{"formula": "Ba5SiO4Cl6", "sg": "C2/c", "xc": "r2SCAN", "ΔHf [eV per atom]": -3.10}
{"formula": "MnCu3Zn12", "sg": "P4/mmm", "xc": "r2SCAN", "ΔHf [eV per atom]": -0.06}
{"formula": "lammerite (Cu3(AsO4)2)", "sg": "P21/c", "xc": "r²SCAN+U", "ΔHf [eV per atom]": -1.16, "measured": "formation enthalpy -1522.6 kJ/mol, or -1.2139 eV/atom (298 K)"}
{"formula": "AuAg2Ge", "sg": "F-43m", "xc": "r2SCAN", "ΔHf [eV per atom]": 0.10}
{"formula": "CuSeO3", "sg": "P21/c", "xc": "r²SCAN+U", "ΔHf [eV per atom]": -0.88, "measured": "CuSeO3 (orthorhombic, Pbca): formation enthalpy -431.5 kJ/mol, or -0.8944 eV/atom (298 K)"}
{"formula": "Mn2Co", "sg": "Cmcm", "xc": "r2SCAN", "ΔHf [eV per atom]": -0.16}
{"formula": "NbCsBr6", "sg": "C2/c", "xc": "r²SCAN+rVV10", "ΔHf [eV per atom]": -1.33}
{"formula": "V2MnSrNa2O8", "sg": "P21/c", "xc": "r²SCAN+U", "ΔHf [eV per atom]": -2.57}
{"formula": "HgCl2·H2O", "sg": "Cmc21", "xc": "r²SCAN+rVV10", "ΔHf [eV per atom]": -0.88}
{"formula": "Fe5MoHf2B2", "sg": "P4/mbm", "xc": "r2SCAN", "ΔHf [eV per atom]": -0.22}
{"formula": "A-site-ordered perovskite Fe4Cu3TmO12", "sg": "Im-3", "xc": "r²SCAN+U", "ΔHf [eV per atom]": -1.56}
{"formula": "BaF3", "sg": "Pmmn", "xc": "r2SCAN", "ΔHf [eV per atom]": -3.14}
{"formula": "Sr3Ag3Zn2", "sg": "Cmcm", "xc": "r2SCAN", "ΔHf [eV per atom]": -0.27}
{"formula": "Cu3FeCmTi3O12", "sg": "R-3", "xc": "r²SCAN+U", "ΔHf [eV per atom]": -2.41}
{"formula": "WPrBa2O6", "sg": "C2/m", "xc": "r²SCAN+U", "ΔHf [eV per atom]": -3.03}
{"formula": "RaSe2F10", "sg": "C2/c", "xc": "r²SCAN+rVV10", "ΔHf [eV per atom]": -2.41}
{"formula": "Ti4C3Sb", "sg": "P63/mmc", "xc": "r2SCAN", "ΔHf [eV per atom]": -0.88}
{"formula": "CaSi3", "sg": "I4/mmm", "xc": "r2SCAN", "ΔHf [eV per atom]": -0.16}
{"formula": "PuRhCa2O6", "sg": "P21/c", "xc": "r²SCAN+U", "ΔHf [eV per atom]": -2.69}
{"formula": "NiSi4P4", "sg": "P1", "xc": "r2SCAN", "ΔHf [eV per atom]": -0.19}
{"formula": "Pd4Pt5Sn4", "sg": "I4/m", "xc": "r2SCAN", "ΔHf [eV per atom]": -0.41}
{"formula": "Bi2Au3KRb2", "sg": "R-3m", "xc": "r²SCAN+rVV10", "ΔHf [eV per atom]": -0.39}
{"formula": "Ga4Ni2Ti3", "sg": "C2/m", "xc": "r2SCAN", "ΔHf [eV per atom]": -0.53}
{"formula": "AlGaTa6", "sg": "R-3", "xc": "r2SCAN", "ΔHf [eV per atom]": -0.15}
{"formula": "Tl6SeI4", "sg": "P4/mnc", "xc": "r²SCAN+rVV10", "ΔHf [eV per atom]": -0.66, "measured": "formation enthalpy -609.7 kJ/mol (298 K, EMF)"}
{"formula": "HgBaNa2F8", "sg": "P2/m", "xc": "r2SCAN", "ΔHf [eV per atom]": -2.44}
{"formula": "Am2BeSi2O7", "sg": "P-421m", "xc": "r2SCAN", "ΔHf [eV per atom]": -3.03}
{"formula": "Sn2Ru2La", "sg": "I4/mmm", "xc": "r2SCAN", "ΔHf [eV per atom]": -0.41}
{"formula": "FrEuO2", "sg": "P63/mmc", "xc": "r2SCAN", "ΔHf [eV per atom]": -2.38}
{"formula": "InAuRh2", "sg": "P4/mmm", "xc": "r2SCAN", "ΔHf [eV per atom]": -0.18}
{"formula": "InFe4Sc", "sg": "F-43m", "xc": "r2SCAN", "ΔHf [eV per atom]": -0.10}
{"formula": "Cr2Se9", "sg": "C2/c", "xc": "r²SCAN+rVV10", "ΔHf [eV per atom]": -0.22}